Simulation summary

crystal & system & theory & remark & transition-state energy (relative to the separated reactants) [eV] & activation barrier (from the adsorbed state) [eV] & shift of the transition-state energy by the inhibitor (inhibited less uninhibited surface, each at its best site) [eV] & reaction energy (from the separated reactants to the adsorbed products) [eV] & reaction energy (from the separated reactants to the separated products) [eV] \\
\hline
amorphous SiO$_{2}$ with 4.1 OH/nm² & reaction O-H* + HfI4 → O-HfI3* + HI at a full inhibitor layer of trimethoxy(propyl)silane (bound by Si(nPr)(OMe)3 + H* → SiC5H13O2* + CH4O; 2.8 per nm²), less one molecule per cell,, surface cell area 1.45 nm² & optB88-vdW//r2SCAN+rVV10 & not checked against measurements; one patch of a glass that a learned potential made; the slab has a lower form & -0.82 & 0.60 & 0.05 & -1.21 & -0.82 \\